Computed values

At the DFT-r2SCAN level, an In atom (bonded to 6 O at 2.15 to 2.26 Å) in amorphous multicomponent oxide with In, Ga and Zn cations in a mole ratio of 10:1:1 (defect-free, quenched sample 1) (remark: such values missed their lab check, which had only other elements; a learned potential made the glass; the sign means little, as η is near 1) shows a ¹¹⁵In NMR quadrupolar coupling parameter C_Q of -113 MHz and a η_Q of 0.98.